Computed values

LaFI2 in #160 by SCAN+rVV10 -> hole eff. mass (directional harmonic avg.) 0.750 m_e
Pt5Ga3 in #55, -3% strain along the [001] axis, no transverse cell relaxation by rMS-RPBEl -> D(E) averaged from about 0.4 eV below to about 0.4 eV above E_F 0.277 states/eV per atom
TlRbLa2O4 in #187, at the lattice parameters of CsRbLa2O4 by LDA (VWN) -> calculated E_g (direct) 2.042 eV
TaPd6Al in #123 by PET-OMat-S (machine-learned potential) (remark: without LO-TO splitting) -> highest phonon wavenumber at q = 0 (without LO–TO splitting) 217 cm^-1
Y2NOCl in #156 by r²SCAN -> atomic volume 17.7 A^3/atom
MgCd2SSe2 in #156 by GGA-PBEsol -> formation energy -0.76 eV/atom
NbMo2Pt2Ge6 in #8 by r²SCAN+SOC -> D(E) averaged from about 0.4 eV below to about 0.4 eV above E_F 0.510 states/eV per atom
Ti2GeSiO8 in #82 by r²SCAN (remark: doubtful) -> effective mass of electrons 3.65 m_e
A-type Gd2O3, (11-20) biaxial strain, ε_∥ = +1.6%, ε_⊥ = 0 by PET-OMat-S (machine-learned potential) -> E_strained − E_unstrained 6.370 meV per atom, mean in-plane stress σ_∥ (positive = tensile) 4.214 GPa
Li3LaAg4 in R-3m by PET-OMAD-S (machine-learned potential) -> lowest zone-centre optic mode frequency (negative when imaginary) 49.01 cm^-1
RhCo7 in #225, (001) biaxial strain, ε = +3% by PET-OMat-S (machine-learned potential) -> atomic volume 11.6 A^3/atom
TaIrCuAl5 in #156 by PET-OMat-S (machine-learned potential) -> Hill-averaged shear modulus G_H 49.29 GPa, polycrystalline Young's modulus (Hill) 131.2 GPa, c11 192.2 GPa, c12 96.66 GPa, c13 95.83 GPa, c33 206.1 GPa
Fe3Ni in Cmmm by r²SCAN -> bulk modulus 190 GPa
GeTe3 in #123 by MACE-MPA-0 (machine-learned potential) -> c44 8.80 GPa, Poisson's ratio (Hill) 0.315, polycrystalline longitudinal sound velocity 3.326 km/s, transverse sound velocity v_t of the polycrystalline aggregate 1.727 km/s, Debye temperature derived from elastic moduli 185.0 K
Rh2Zn3Pt3 in C222 by PET-OMAD-S (machine-learned potential) -> formation energy -0.30 eV/atom
MgHg3S4 in #160, (11-20) biaxial strain, ε = +4.5% by HSE -> calculated E_g (direct) 0.650 eV
Sc2BiSbO8 in Cmmm by SevenNet-0 (machine-learned potential) (remark: without LO-TO splitting) -> highest phonon wavenumber at q = 0 (without LO–TO splitting) 688 cm^-1
C6H11AuCl2S3 in P212121, -1% uniaxial strain along [001] by rVV10 -> hole eff. mass (directional harmonic avg.) 4.840 m_e, E_strained − E_unstrained 0.098 meV per atom, longitudinal stress in uniaxial tension (+) or compression (−) -0.192 GPa
CaTiF6 in #225, (001) biaxial strain, ε_∥ = +2%, ε_⊥ = 0 by r²SCAN -> calculated E_g (direct) 5.227 eV
CoAg in #166, 4 GPa by EAM (force field) -> atomic volume 13.9 A^3/atom
Rh3Sn4 in #166 by r²SCAN -> D(E) averaged from about 0.2 eV below to about 0.2 eV above E_F 0.718 states/eV per atom
Nb3SnS5Se3 in #156 by HSE -> D(E) averaged from about 0.4 eV below to about 0.4 eV above E_F 0.386 states/eV per atom
CoS in #194 by r²SCAN -> D(E) averaged from about 0.4 eV below to about 0.4 eV above E_F 0.966 states/eV per atom
Mg4Sn3S7 in #44, 1.5 GPa by GW (G0W0 from r²SCAN) -> calculated electronic band gap 0.57 eV
Y2AsBi in P4/mmm, on the lattice of Y2AsSb by HSE -> calculated electronic band gap 0.00 eV
Pb8S5SeTe2 in #10, under uniaxial strain of +4.5% in the [001] direction by GGA-PBEsol -> atomic volume 28.1 A^3/atom
HfZrVTe6 in Cm, spins alternating (010) planes by rVV10 -> D(E) averaged from about 0.4 eV below to about 0.4 eV above E_F 0.540 states/eV per atom, maximum atom-resolved spin moment 1.638 Bohr magnetons
Cd3Be2Se4Te in #160, under uniaxial strain of +1% in the [0001] direction by HSE -> average transverse strain -0.327 %
Ti4NiAl5 in #123 by r²SCAN -> atomic volume 15.2 A^3/atom
Zr3Pd2Si4 in #12 by r²SCAN -> atomic volume 16.6 A^3/atom
Au7Pt2 in #162 by GGA-PBEsol -> calculated electronic band gap 0.00 eV
Ba2SrAu3In9 in Fmm2 by PET-MAD-S 1.6 (machine-learned potential) -> formation energy -0.61 eV/atom